Compound & System & Method & Remark & Result \\
\hline
SiBr4 adsorbed on bare TiN(100) & coverage 0.86 per nm², intact & rev-vdW-DF2 & partly dissociated, with a bond stretched by over 18%; at best metastable, as a reacted form is lower in r2SCAN+rVV10 & shortest bond length between an Br atom of the adsorbate and an Ti atom of the surface 2.62 Å \\
SiBrI adsorbed on the (131) surface of C54-phase TiSi$_{2}$ with mixed Si/Ti termination (lattice parameters a < b < c) & - & rev-vdW-DF2 & a bond is so stretched that an adsorbate may be little more than its pieces; some starts fell apart, so it may be short-lived & closest Br(ads)–Ti(surf) contact 2.79 Å; shortest bond from adsorbate Si to surface Si 2.33 Å; closest Si(ads)–Ti(surf) contact 2.73 Å; closest I(ads)–Ti(surf) contact 2.68 Å; length of the Br–Si bond in the adsorbed state 2.36 Å \\
SiBr$_{4}$ on clean anatase TiO$_{2}$(101) & molecular adsorption, coverage 0.86 nm⁻² & r²SCAN+rVV10 & at best metastable, as a reacted form is lower in r2SCAN+rVV10 & shortest bond length between an Br atom of the adsorbate and an Ti atom of the surface 2.62 Å; shortest bond length between an Si atom of the adsorbate and an O atom of the surface 1.67 Å; largest-magnitude change in Br-Si bond length on adsorption (signed) 0.339 Å \\